First-principles data

[RPBE//rev-vdW-DF2] reaction Ru(C2H4)Cp(CO)2* → RuCp(CO)2* + C2H4* on Ru(10-11) (remark: a ligand is bound by another atom than usual; DFT didn't follow the whole path): activation energy (E_a) relative to the adsorbed reactant state = 0.84 eV
[ωB97M-V/SMD//B3LYP-D4] rupture of the Si–O bond of the HSQ model compound SiH(OH)2–OSiH3 by the F⁻ anion in aqueous media, associative attack at 1 molar etchant, with 3 more water molecules included explicitly (remark: this method missed its lab check): gas-phase ΔE_el part of the activation Gibbs energy at 25 °C = -107.4 kJ/mol, continuum solvation term of the activation Gibbs energy ΔG‡ at 25 °C = 83.2 kJ/mol, zero-point correction to the Gibbs free energy barrier at 25 °C = 15.8 kJ/mol, thermal enthalpy contribution to the Gibbs free energy of activation at 25 °C = -6.5 kJ/mol, −TΔS contribution to ΔG‡ at 25 °C = 68.3 kJ/mol
[HSE06 on r2SCAN geometries] a-GaZnO (Ga:Zn = 1:2), O atom (bonded to 1 Ga and 2 Zn; to 1 Ga and 3 Zn without the defect; 3.19 Å from the defect) at an O vacancy holding two H (charge 0; as two H on metals; the missing O was bonded to 2 Ga and 1 Zn; nearest metals Ga at 1.8 Å, Zn at 2.0 Å, Zn at 2.5 Å, Zn at 2.6 Å and Zn at 3.5 Å) (remark: such values missed their lab check; a learned potential made the glass; includes a lasting rearrangement of the glass): ¹⁷O quadrupole coupling C_Q (eQV_zz/h) = 3.85 MHz
[DD-PBE0] peroxide defect formed by hole self-trapping (charge state +2) in a-InGaZnO4 (cooling rate 270 K/ps), on atoms within a few Å of an O site at the top of the valence band, originally bonded to Zn at 1.95 Å, In at 2.10 Å, Ga at 2.12 Å, Ga at 2.13 Å, Fermi level at the conduction band minimum, against the perfect film (remark: a learned potential made the glass; not checked against measurements, and a related check on crystals missed; one site in one model; includes a lasting rearrangement of the glass): formation energy at charge +2 = 4.24 eV
[ωB97M-V//ωB97X-D3(BJ)] gas-phase dissociative ionization e⁻ + LaCl2(OMe) → LaCl2 + OCH3⁺ (rearranged) + 2 e⁻ (remark: not checked against measurements): thermochemical threshold E_th(0 K) = 12.21 eV
[PBEsol on rescaled r2SCAN geometries] ZrN (Fm-3m), free-standing 0.69 nm thick (100) film, 3 atomic layers, 300 K, current along [001] (remark: not checked against measurements): ballistic conductance per unit width G/W = 8.33 G₀/nm, ballistic conductance per unit area = 0.945 ×10¹⁵ S/m², ballistic conductance per unit area normalised by its bulk value = 0.893, fraction of bulk conductivity at the same constant scattering time = 0.784
[scalar-relativistic r2SCAN] an isolated pair of neutral Ti and Cr atoms, lowest electronic state found, head-on collision, by centre-of-mass energy (remark: not checked against measurements): distance of closest approach at 300 eV = 0.690 Å, distance of closest approach at 1000 eV = 0.4999 Å, distance of closest approach at 3000 eV = 0.3343 Å
[HSE06 on r2SCAN geometries] amorphous Ga2O3, O atom (neighbours Ga at 1.83 Å (which has 4 O), Ga at 1.85 Å (4 O), Ga at 2.10 Å (5 O); 3.38 Å from the defect) at an O vacancy holding one H (charge +1; as H on metal; the missing O was bonded to 3 Ga; nearest metals Ga at 1.8 Å, Ga at 1.9 Å, Ga at 2.4 Å, Ga at 3.3 Å and Ga at 3.6 Å) (remark: such values missed their lab check; a learned potential made the glass): ¹⁷O quadrupole coupling C_Q (eQV_zz/h) = 5.05 MHz, electric-field-gradient (EFG) asymmetry η = 0.46
[rev-vdW-DF2 on r2SCAN+rVV10 geometries] one Sb atom on free-standing pristine monolayer h-BN (remark: the same calculation in r2SCAN+rVV10 missed its lab check): −ΔE_ads at the most stable site, relative to the free atom = 0.17 eV, transition-state energy relative to the isolated atom, for passage through the sheet = 9.13 eV
[ωB97M-V/SMD//B3LYP-D4] Ge–Ge bond cleavage by water in the Ge cluster model GeH2F-GeH3 in the aqueous phase, +3 explicit H2O, pure H2O, associative (remark: this method missed its lab check; ωB97M-V's barriers for Ge and SiGe are far above those from measured etch rates): gas-phase ΔE_el part of the activation Gibbs energy at 25 °C = 147.1 kJ/mol, continuum solvation term of the activation Gibbs energy ΔG‡ at 25 °C = -40.7 kJ/mol, zero-point correction to the Gibbs free energy barrier at 25 °C = -0.2 kJ/mol, thermal enthalpy contribution to the Gibbs free energy of activation at 25 °C = -0.8 kJ/mol, −TΔS contribution to ΔG‡ at 25 °C = 44.5 kJ/mol
[LC-ωPBE-D3(BJ)/SMD//B3LYP-D4 with no outer waters] aqueous conversion of [Bi(C5H7O2)(H2O)6]²⁺ (square antiprismatic, singlet, ligand bound by 2 carbonyl O) to [Bi(C5H7O2)(H2O)5]²⁺ (pentagonal bipyramidal, singlet, ligand bound by 2 carbonyl O), balanced by liquid water; ligand, in any protonation state: acetylacetonate (remark: not checked against measurements): ΔG° at 25 °C = -7.1 kJ/mol
[scalar-relativistic r2SCAN] an isolated pair of neutral Br and Ir atoms, lowest electronic state found, spin-unrestricted: excess of α over β electrons at an interatomic distance of 1.4 Å = 2, excess of α over β electrons at an interatomic distance of 1.5 Å = 2, excess of α over β electrons at an interatomic distance of 1.6 Å = 2, excess of α over β electrons at an interatomic distance of 1.8 Å = 2, excess of α over β electrons at an interatomic distance of 2 Å = 2, excess of α over β electrons at an interatomic distance of 2.2 Å = 2
[CCSD(T)//ωB97X-D3(BJ)] gaseous SiF(NH2), name: amidofluorosilicon (remark: not checked against measurements; the ion is at best metastable): EA_adiab = -0.33 eV, vertical detachment energy of the anion = 0.46 eV
[r2SCAN+rVV10] Nd-doped polar orthorhombic HfO2 (Pca2₁) with Nd on 6.25% of cation sites and charge-compensating vacancies on 1.56% of O sites, Hf30Nd2O63 SQS (one configuration), (001) film, in-plane strain +2% biaxial, single domain, long axis labelled 1, polarization axis labelled 3 with its sense taken from the fluorite parent (remark: not checked against measurements): effective d33 of a film clamped by its substrate, along the film normal = -6.24 pm/V
[transition-state theory with Eckart tunneling on PBE0-D3(BJ)//ωB97X-D3(BJ)] the gas-phase protolysis Ni(CH2CHCH2)Cp + HCOOH → Ni(HCOO)Cp + CH3CHCH2 (remark: the same calculation in ωB97M-V missed its lab check on rates; needs a change of spin, so may be far slower): log10 of the high-pressure rate constant k_∞ (cm³ molecule⁻¹ s⁻¹) on the triplet potential energy surface at T = 100 °C = -17.2, log10 of the high-pressure rate constant k_∞ (cm³ molecule⁻¹ s⁻¹) on the triplet potential energy surface at T = 200 °C = -16.5, log10 of the high-pressure rate constant k_∞ (cm³ molecule⁻¹ s⁻¹) on the triplet potential energy surface at T = 300 °C = -16.0, log10 of the high-pressure rate constant k_∞ (cm³ molecule⁻¹ s⁻¹) on the triplet potential energy surface at T = 400 °C = -15.6
[DFT-LDA] 5-layer stack of BN in Ab Bc Cb Bc Ab stacking, anion positions in capital letters, lowest atomic plane first (remark: not checked against measurements): a (constrained to the monolayer lattice constant a_ML) = 2.489 Å, electrostatic potential step Δφ across the slab (vacuum above minus below) = 0.0 mV, out-of-plane polarization P_2D (positive upward) = 0.000 pC/m
[PBE0-D3(BJ)] gas-phase reaction AlF2 → AlF + F: R(Al-F_LG) in the reactant, LG = leaving group = 1.647 Å, Σ(Wiberg-Mayer bond orders) to the leaving ligand = 0.69, inverse compliance constant of the breaking bond = 449 N/m, net Bader charge on the leaving group in the reactant = -0.89 e, D_e to unrelaxed fragments = 441 kJ/mol
[r2SCAN+rVV10] shorted SrRuO3(001)/BaTiO3(001)/SrRuO3(001) MFM stack (tetragonal P4mm ferroelectric, RuO2 electrode termination), 17 cation planes thick, ending in BaO, cubic perovskite SrRuO3 strained to fit the film, abrupt single-domain model, planes counted from the interface that the polarization points away from (remark: not checked against measurements): polar cation–anion offset (out of plane, cation plane no. 13) = 0.07 Å, polar cation–anion offset (out of plane, cation plane no. 14) = 0.08 Å, polar cation–anion offset (out of plane, cation plane no. 15) = 0.07 Å, polar cation–anion offset (out of plane, cation plane no. 16) = 0.07 Å, polar cation–anion offset (out of plane, cation plane no. 17) = 0.10 Å
[ωB97X-D3(BJ)] gaseous HfF4(NHMe2)⁻, doublet, anion of: (dimethylamine)tetrafluorohafnium (remark: the ion is at best metastable): widest F–Hf–N angle = 173 deg
[HSE06 ΔSCF on r2SCAN geometries] 4H-SiC (P63mc), Si on C's site next to interstitial N, 4H polytype, charge +1, on the C site with 4 Si at 1.88 to 1.90 Å, atom: C with 5 Si at 1.95 to 2.10 Å, 2.1 Å from the defect (remark: such values missed their lab check): C 1s binding energy shift with respect to the corresponding site in the pristine bulk = 1.65 eV, C 1s XPS chemical shift vs. the mean of all carbon sites in the defect-free crystal = 1.62 eV
[optB88-vdW//rev-vdW-DF2] the reaction SiH2I* → SiH2* + I* on Ni-terminated δ-Ni2Si(100) (axes b < a < c) (remark: not checked against measurements; a pose with a barely broken bond is lower): reaction energy with each species adsorbed separately = -0.23 eV
[PBEsol + Boltzmann transport] CsCl-type RhAl(110) with one adsorbed Rh atom per cell, 100 Å² surface cell (remark: the same calculation in r2SCAN missed its lab check on pure metals; a wider cell would probably scatter more): complement of the specularity parameter, 1 - p (0 for specular scattering) = 0.178, excess resistivity × film thickness per surface, thick-film limit, mean over current directions = 4.94 μΩ cm nm, (ρ − ρ_bulk)·d per surface of a thick film, current parallel to [001] = 4.20 μΩ cm nm, (ρ − ρ_bulk)·d per surface of a thick film, current parallel to [1-10] = 5.63 μΩ cm nm, σ_diff per defect = 7.6 Å², Δ(ρt) relative to the clean surface, per defect per nm² = 2.11 μΩ cm nm
[TASK on r2SCAN geometries] In2O3 in the Ia-3 structure with 3.12% substitution of In by Si (9.5×10²⁰ cm⁻³), periodically repeated neutral dopants, site with 6 O neighbors and point symmetry -3, r2SCAN lattice constants of the pristine host, no SOC (remark: not checked against measurements; another form is close in energy, and other methods may prefer it): impurity scattering potential for electrons (rms matrix element times cell volume) at q = 0.62 Å⁻¹ and 1.21 eV from the conduction band edge = 15 eV Å³
[PBEsol (partly with r2SCAN force constants) + T-matrix and Boltzmann transport] MgO (Fm-3m), Zr on Mg's site, charge +2, no free-carrier scattering, 1e20 defects/cm³, 300 K, relaxation-time approximation (remark: the same calculation in r2SCAN missed its lab check on dopants that give free carriers; the defect's scattering is probably a little low): frequency at which the cumulative κ_L reaches 50% of its total = 6.0 THz, phonon MFP Λ at κ_cum/κ_L = 50% = 25 nm
[rev-vdW-DF2] coherently strained V on W(100) (remark: the same calculation in r2SCAN+rVV10 missed its lab check on wetting): ΔE_f (ML 1) per atom vs. unstrained bulk metal, negative for wetting = -0.77 eV, incremental formation energy per atom of layer 2 vs. unstrained bulk metal = -0.07 eV, incremental formation energy per atom of layer 3 vs. unstrained bulk metal = -0.13 eV, first-monolayer wetting energy per unit area relative to the bulk metal (negative = wetting) = -1.23 J/m^2, E_buried − E_overlayer per film atom, for the first monolayer under the top substrate layer = 0.56 eV
[r2SCAN-D4//ωB97X-D3(BJ)] intermediate of the gas-phase protolysis Si(CH3)3(N(CH3)2) + HI → SiI(CH3)3 + HN(CH3)2, singlet spin state, no reacting bonds other than Si–N (old) and H–N (new) (remark: not checked against measurements): ΔH(298 K) relative to separated reactants = -75.7 kJ/mol
[r2SCAN with semicore states] amorphous In-Ga-Zn oxide (In:Ga:Zn = 1:2:1), O atom (bonded to 2 In and 1 Ga at 1.80 to 2.26 Å), defect-free, quenched sample 4 (remark: such values missed their lab check; a learned potential made the glass): ¹⁷O quadrupole coupling C_Q (eQV_zz/h) = 4.67 MHz
[DD-PBE0 on HSE06 geometries] α-Al2O3, V_O defect, charge +1, spin 1/2, about C2 symmetry, nucleus: O with 4 Al at 1.84 to 2.01 Å, 1.95 Å from the atom with the most spin, mean of 2 alike: isotropic ¹⁷O HFCC = -26.6 MHz, A_dip(¹⁷O) (A∥ = A_iso + 2A_dip) = -4.40 MHz, C_Q(¹⁷O) = 2.93 MHz, spin density integrated over the atom's Voronoi cell = 0.029 electrons
[PBEsol ΔSCF on r2SCAN+rVV10 geometries] H-covered Si(100)-p(2×1) with all dimers doubly occupied (one H per dimer Si), N atom (in C6H19AlN3; bonded to 2 C and Al; one of 2 alike) of reacted Al(NMe2)3 (turned into C6H19AlN3 (with H from the slab, on Si)), surface concentration Γ = 0.85 nm⁻² (remark: its lab check passed, but had no case like this; other products may be lower): N 1s binding energy (referenced to the vacuum level of the adsorbate-free surface, calibrated to one measured line) = 402.48 eV
[ωB97M-V//ωB97X-D3(BJ)] gaseous Co(CO)(PF3), name: carbonyl(trifluorophosphine)cobalt (remark: not checked against measurements): adiabatic ionisation energy = 6.57 eV
[harmonic transition-state theory on r2SCAN+rVV10//rev-vdW-DF2] reaction SiCl2N(CH3)2(a) → SiClN(CH3)2(a) + Cl(a) on PtSi(011), Si termination, b < a < c axis convention (remark: the same calculation in rev-vdW-DF2 missed its lab check on barriers): log10 k_f(200 °C) in s⁻¹ = 6.4, log10 k_f(300 °C) in s⁻¹ = 7.6, log10 k_f(400 °C) in s⁻¹ = 8.5, base-10 logarithm of the per-site reverse rate constant in s⁻¹ at 300 °C and unit coverages = 3.0
[PBEsol ΔSCF on r2SCAN+rVV10 geometries] Ir(111)-(2×2) with 0.25 ML of O in fcc sites, C atom (bonded to 3 H and O) of intact adsorbed MeOH, surface concentration Γ = 0.98 nm⁻² (remark: not checked against measurements): core-level C 1s binding-energy shift (relative to C bonded to 3 H and O in gaseous MeOH, after adding the adsorbate-free surface's work function) = -0.81 eV